silver (Fm-3m), osmium diffusing by the vacancy mechanism, on the Ag sublattice, in a pair with one Ag vacancy / optB86b-vdW on r2SCAN geometries (remark: not checked against measurements) / Em (3D) 1.58 eV / highest saddle-point energy for solute jumps, relative to the most stable solute–vacancy pair 1.58 eV / Eb(solute–vacancy), with Eb > 0 for attraction 0.03 eV
aluminum nitride, scandium at the aluminum position neighboring a hydrogen interstitial, charge 0, spin 1/2, about Cs symmetry, nucleus: N with 3 Al at 1.87 to 1.88 Å, 1 Sc at 2.11 Å and 1 H at 2.15 Å, 2.15 Å from the atom with the most spin / DD-PBE0 on HSE06 geometries (remark: this charge is never the stable one) / isotropic hyperfine parameter A_iso of ¹⁴N 10.2 MHz / ¹⁴N dipolar HFCC A_dip (A∥ = A_iso + 2A_dip) 3.74 MHz / CQ(¹⁴N) -0.76 MHz / net spin within the atom's Voronoi cell 0.066 electrons